cubic RhPdNiAl (space group F-43m, No. 216) / SevenNet-l3i5 (machine-learned potential) / volume per atom 13.6 Å^3/atom
MoWB4 (space group Cm) / PET-MAD-S 1.6 (machine-learned potential) / volume per atom 9.1 Å^3/atom
orthorhombic IrRu3O8 (space group Immm, No. 71) / vdW-DF3-opt2 / volume per atom 10.5 Å^3/atom
tetragonal Ti4MnCo5 (space group P4/mmm, No. 123) / SevenNet-0 (machine-learned potential) / volume per atom 12.9 Å^3/atom
orthorhombic ordered In0.25Ga0.75As0.125P0.125Sb0.75 (space group Imm2, No. 44) / PBEsol / volume per atom 28.1 Å^3/atom
hexagonal Mg2FeGa3 (space group P6_3/mmc, No. 194) / MACE-MPA-0 (machine-learned potential) / volume per atom 16.4 Å^3/atom
orthorhombic ordered Nb0.75Ta0.25 (space group Fmmm, No. 69) / r²SCAN / volume per atom 18.0 Å^3/atom
monoclinic MnFe2PtCo2 (space group P2/m, No. 10) / PBEsol / volume per atom 12.1 Å^3/atom
monoclinic In5AlP6 (space group Pm, No. 6) / r²SCAN / volume per atom 24.8 Å^3/atom
monoclinic RuNi3SiGe (space group Pm, No. 6) / r²SCAN / volume per atom 11.9 Å^3/atom
tetragonal Ni7GaAs2 (space group I4/mmm, No. 139) / r²SCAN / volume per atom 12.3 Å^3/atom
tetragonal Pt8In (space group I4/mmm, No. 139) / N12 / volume per atom 15.6 Å^3/atom